First-principles data

Formula & Space group & Case & Theory & Remark & Result & measured \\
\hline
CoPdSb2 & P-3m1 & (10-10) surface, 10.3 Å film & HISS & - & work function 4.82 eV & - \\
V$_2$MoPd & P4/nmm, no. 129 & - & HSE06 & - & calculated band gap 0.00 eV & - \\
Y$_5$Ni$_2$As & Fmmm, no. 69 & - & LDA & - & density of states within about 0.4 eV of the Fermi level 0.941 states/eV per atom & - \\
HfZrCoNi & Amm2, no. 38 & - & PBEsol & - & density of states within about 0.2 eV of the Fermi level 0.790 states/eV per atom; mean Fermi velocity 3.054 10⁵ m/s; shear modulus (Hill average) 38.82 GPa; Young's modulus (Hill average) 107.8 GPa; Poisson's ratio (Hill average) 0.389; longitudinal speed of sound in a polycrystal 4.561 km/s & - \\
Ti$_2$Cr$_2$C$_3$(10$\bar{1}$1) surface & R$\bar{3}$m, no. 166 & t$_{film}$ = 5.1 Å & PBEsol & - & work function 4.68 eV & - \\
CsH$_2$I & Pmmn, no. 59 & - & PBEsol & - & formation energy -0.85 eV/atom & - \\
LaZnAsN & R3m & - & r²SCAN & - & volume 20.8 Å³/atom & - \\
filled skutterudite Co$_4$SnSb$_{12}$ & - & Co-site Rh, 1 in every 8 substituted & r²SCAN & - & density of states within about 0.4 eV of the Fermi level 0.318 states/eV per atom & - \\
full-Heusler Co$_2$MnGa & - & Co-site Ni, 1 in every 16 substituted & SevenNet-l3i5 (machine-learned potential) & - & substitution energy -0.01 eV & - \\
Hf2PdCu2 & P4/mbm & (100) surface, 13.6 Å film & HSE06 & - & calculated band gap 0.00 eV & - \\
Bi$_4$Te$_2$S & C2/m, no. 12 & - & rev-vdW-DF2 & - & calculated band gap 0.00 eV & - \\
LaPd$_4$Zn & Cmmm, no. 65 & neutral Zn vacancy defect, 36-site supercell & optPBE-vdW & - & density of states within about 0.4 eV of the Fermi level 0.413 states/eV per atom & - \\
CaWO$_4$ & C2/c, no. 15 & Ca-site Hf, 1 in every 4 substituted & B1WC & doubtful: the moment doesn't fit the electron count, so bands are partly filled on this k-mesh & calculated widest gap near the Fermi level 3.137 eV; calculated gap between filled and empty levels 0.000 eV; net spin moment of the cell 1.5 μB; largest spin moment on one atom 0.759 μB & - \\
ZnHfN$_2$ & I$\bar{4}$2d, no. 122 & - & PBEsol & - & lowest optical phonon at the zone centre (negative if imaginary) 130.6 cm⁻¹ & - \\
La$_3$TaO$_7$ & P$\bar{1}$, no. 2 & O-site N (site 6 of 7), 1 in every 28 substituted & PBEsol & doubtful & calculated widest gap near the Fermi level 2.221 eV & undoped La3TaO7 (orthorhombic weberite, Cmcm): band gap = 4.6 eV \\
CuGePSe & R3m & (11-20) surface, 13.4 Å film & HSE06 & doubtful & electron affinity 4.69 eV & - \\